Computed values

According to optB88-vdW//rev-vdW-DF2, the formation of O2* and O* from O3* on the Ru(0001) slab with Cp preadsorbed at a surface density of 1.9 nm⁻² (1.59 nm² cell) (remark: the same calculation in rev-vdW-DF2 missed its lab check on clean surfaces' barriers; an adsorbed state may be short-lived; no saddle, as the path falls straight to the products; a reactant or product has no intact minimum) has a maximum energy along the proposed path relative to the separately adsorbed products of 2.94 eV.